Computed values

[PBE0] tetragonal zinc germanium phosphide (ZnGeP₂) (I-42d), fixed ZnGeAs₂ cell: calculated E_g = 2.05 eV [measured: unstrained ZnGeP2 (I-42d): band gap = 2.2 eV]
[MS-B86bl] rhombohedral thallium hexafluorophosphate (TlPF₆) (R-3) (remark: doubtful): hole effective mass m_h* harmonically averaged over directions = 2.739 m₀
[MACE-MPA-0+D3(BJ) (machine-learned potential)] Ba2InTaO6 (Fm-3m): atomic volume = 14.5 Å³ per atom
[DFT-r2SCAN] tetragonal Ga₃P₂Sb (I-4m2), +2.4% (001) biaxial strain (remark: doubtful: the differences between the cells may be largely numerical noise or rounding): frequency of the lowest Γ-point optical mode (negative values denote imaginary frequencies) = 63.42 cm⁻¹
[vdW-DF3-opt1] orthorhombic Ca₂Y₂AgAuSe₂Te₄ (Amm2) (remark: doubtful): conduction-band effective mass = 0.33 m₀
[DD-PBE0] trigonal potassium sodium zinc antimonide (KNaZn₂Sb₂) (P-3m1): calculated E_g = 1.01 eV
[r2SCAN+rVV10] Ba2VO4 (I4/mmm): formation energy = -3.03 eV atom⁻¹
[SevenNet-l3i5 (machine-learned potential)] Ag3CuAl6 (P-3m1): incompressibility = 89 GPa